First-principles data

## amorphous In-Ga-Zn oxide (In:Ga:Zn = 4:2:3), In atom (neighbours O at 2.06, 2.11, 2.16, 2.18 and 2.26 Å; nearest metal In at 3.15 Å; 5.34 Å from the defect) at an O vacancy holding one H (charge 0; as H on metal; the missing O was bonded to 2 In and 1 Zn; nearest metals Zn at 1.8 Å, In at 1.8 Å, In at 3.3 Å, Ga at 3.5 Å and In at 3.5 Å)
r2SCAN results
remark: not checked against measurements; a learned potential made the glass; it may ionize in a larger cell; this method's Ga and In couplings were 30 to 70% too small in two measured radicals; the isotropic part lacks core polarization; this form is never the stable one in HSE06
isotropic ¹¹⁵In hyperfine coupling: 84.9 MHz
principal ¹¹⁵In hyperfine value (smallest in size): 83.4 MHz
principal ¹¹⁵In hyperfine value (middle in size): 83.4 MHz
principal ¹¹⁵In hyperfine value (largest in size): 87.8 MHz

## zinc-blende gallium(III) arsenide, hydrogen–gallium defect pair (H_{i}–Ga_{As}), total magnetic moment 0 μB for q = +1 and 1 μB for q = 0
HSE06 + one-dimensional multiphonon theory results
remark: the spin is unsure; from an extrapolated curve; other routes probably dominate; depends on where the coupling is taken; such values missed their lab check badly, and real capture can be far faster
direct multiphonon capture cross-section at 300 K (electron capture at charge +1): 1e-19 cm²
direct multiphonon capture cross-section at 150 K (electron capture at charge +1): 2.1e-21 cm²
direct multiphonon capture cross-section at 450 K (electron capture at charge +1): 4.3e-19 cm²
direct multiphonon capture coefficient at 300 K (electron capture at charge +1): 4.8e-12 cm³/s
activation energy of the capture cross-section near 300 K (electron capture at charge +1): 0.11 eV

## heavily Cd-doped InAlP2 (P-4m2) with 6.25% substitution on the Al sublattice (6.8×10²⁰ cm⁻³), ordered alloy, neutral dopants in a periodic supercell, undoped r2SCAN lattice parameters, without SOC
r2SCAN results
remark: not checked against measurements
Fermi level below the valence band edge (undoped host with as many holes in jellium): 0.211 eV

## reaction Co(tmeda)Cl2* → Co(CH3N(CH3)CH2CHN(CH3)CH3)Cl2* + H* on Si-terminated CoSi2(111) precovered with 8.1 Cl per nm², 1.49 nm² cell, tmeda: tetramethylethylenediamine
RPBE//rev-vdW-DF2 results
remark: the surface itself rearranges; the barrier may be far too high, as the path may not begin at the reactant's lowest pose
activation barrier from the adsorbed reactant: 3.33 eV

## H2 adsorbed on the H-precovered (14.9 nm⁻²), Al/Ni-terminated NiAl(110) surface, in-plane cell area 0.94 nm²
rev-vdW-DF2 results
remark: this method missed its lab check on clean surfaces
adsorption energy (negative if bound): -0.10 eV
change in adsorption energy from the clean surface (positive if weaker): -0.06 eV

## indium gallium oxide (amorphous, 3 In per 1 Ga), O atom (neighbours Ga at 1.88 Å (which has 4 O), Ga at 1.89 Å (4 O), In at 2.23 Å (6 O)), pristine, quenched model 5, 1 eV broadening, energies calibrated against the measured ZnO peak
r2SCAN with a full core hole results
remark: such values missed their lab check; a learned potential made the glass
onset of the O K-edge absorption (where the cross-section reaches 0.25 Mb): 532.43 eV
centroid of the O K-edge absorption (over 528 to 548 eV): 538.50 eV
peak energy of the O K-edge absorption (the only peak): 534.7 eV

## polar o-ZrO2 co-doped on the cation sublattice with Al (6.25%) and Ta (6.25%), uniform cation-plane-crossing switching path through Pbcm (oxygen crosses), (001) film, ε_biax = 0%, one quasirandom Zr28Al2Ta2O64 cell
LDA results
remark: the same calculation in r2SCAN+rVV10 missed its lab check; real films switch at far lower fields
intrinsic coercive field from the path's steepest slope (forward): 14.3 MV/cm
intrinsic coercive field from the path's steepest slope (backward): 14.7 MV/cm

## In/Gd co-doped zinc-blende AlN (4.17% In and 4.17% Gd, as fractions of cation sites), zero pressure, one Al44In2Gd2N48 SQS
r2SCAN results
remark: not checked against measurements
lattice constant a: 4.435 Å